Q: What does rev-vdW-DF2 give for CH$_{3}$CH(CH$_{3}$)OH(ads) → CH$_{3}$C(CH$_{3}$)OH(ads) + H(ads) on Mo(110) at a PF$_{3}$ precoverage of 3.6 nm⁻² (A = 1.12 nm²)?
A: The breaking C-H bond distance at the TS is 1.54 Å, the absolute value of the transition-state imaginary frequency, frozen slab is 1041 cm⁻¹, the net Bader charge of the adsorbate at the transition state is -0.27 e and the ZPE correction to E$_{a}$,fwd is -0.19 eV.

Task: estimate the rev-vdW-DF2 result for CH$_{3}$CH$_{2}$I(ads) → CH$_{2}$CH$_{2}$I(ads) + H(ads) on Rh(111) at a PF$_{3}$ precoverage of 3.0 nm⁻² (A = 1.01 nm²) (remark: further bonds break past the saddle).
Answer: breaking C-H bond distance at the TS 1.55 Å, absolute value of the transition-state imaginary frequency, frozen slab 933 cm⁻¹, net Bader charge of the adsorbate at the transition state 0.29 e and ZPE correction to E$_{a}$,fwd -0.17 eV